Calculated properties

compound	space group	theory	remark	bulk over shear modulus	longitudinal sound speed [km/s]	transverse sound speed [km/s]	mean sound speed [km/s]	Debye temperature [K]	minimum lattice thermal conductivity [W/(m K)]
CuGaMo2O8	C2/c	r²SCAN	-	2.82	6.43	3.15	3.54	480	1.5
Mn2Pt9Ga	P4/mmm	r²SCAN	metallic, and in good metals electrons carry most of the heat	2.84	4.35	2.13	2.39	289	0.79
Sc4Mg3Cu	P4/mmm	r²SCAN	metallic, and in good metals electrons carry most of the heat	1.85	5.68	3.19	3.55	377	0.86
HoCrO3	Pnma	r2SCAN+U	-	1.97	6.62	3.64	4.06	547	1.6
HfRhPdAu	Pmmm	r²SCAN	metallic, and in good metals electrons carry most of the heat	2.21	4.67	2.48	2.77	327	0.84
NbMnB3	Cmcm	r²SCAN	metallic, and in good metals electrons carry most of the heat	1.19	9.04	5.69	6.26	897	2.6
Sc3GeN	P4/mbm	r²SCAN	metallic, and in good metals electrons carry most of the heat	1.65	7.00	4.06	4.50	526	1.3
Ca2Zn2P3	C2/m	r²SCAN	-	1.49	5.98	3.56	3.94	434	1.0
Ba2Au2Al6Ge3	I4mm	r²SCAN	metallic, and in good metals electrons carry most of the heat	2.08	4.02	2.18	2.43	258	0.59
LaCu2Al2	I4/mmm	r²SCAN	metallic, and in good metals electrons carry most of the heat	2.17	5.04	2.70	3.01	338	0.83
Rb4CuAgAs2	C2/m	r2SCAN+rVV10	-	2.40	2.81	1.45	1.63	154	0.32
Ag12GaSn3	P4/mmm	r²SCAN	metallic, and in good metals electrons carry most of the heat	4.24	3.49	1.48	1.67	189	0.52
La2CuAu	Pmc21	r²SCAN	metallic, and in good metals electrons carry most of the heat	3.65	3.15	1.41	1.59	159	0.38
BaRhTeO6	P312	r²SCAN	-	2.51	5.19	2.65	2.97	355	0.95
C12H15BrN2O2	P21/m	r2SCAN+rVV10	-	2.54	3.36	1.71	1.92	278	0.90
RbEuP4O12	P21/c	r²SCAN	-	1.69	5.27	3.03	3.37	418	1.1
Ba6Ca	R-3m	r²SCAN	metallic, and in good metals electrons carry most of the heat	1.43	2.32	1.39	1.54	116	0.18
Mn(SO4)2	C2/m	r2SCAN+U+rVV10	-	1.80	3.74	2.11	2.35	303	0.83
VWCr	I4mm	r²SCAN	metallic, and in good metals electrons carry most of the heat	2.40	5.90	3.05	3.42	428	1.2
LaZn3In	Cmme	r²SCAN	metallic, and in good metals electrons carry most of the heat	1.78	4.23	2.40	2.67	288	0.66
Pd5PtCu6	Cmmm	r²SCAN	metallic, and in good metals electrons carry most of the heat	3.58	4.62	2.08	2.35	295	0.87
Na5LuW4O16	I41/a	r²SCAN	-	2.47	3.89	1.99	2.23	276	0.76
V3P	P42/n	r²SCAN	metallic, and in good metals electrons carry most of the heat	2.17	7.60	4.06	4.54	578	1.6
Mg2PdAu	P4/mmm	r²SCAN	metallic, and in good metals electrons carry most of the heat	2.86	4.04	1.97	2.22	259	0.68